ordered Cd0.25Hg0.25Zn0.5Se (P1, No. 1), neutral vacant Hg site (Va(Hg)), 32-atom cell | PBEsol (remark: doubtful) | net spin magnetization integrated over the cell 0.326 μ_B | maximum local spin moment 0.057 μ_B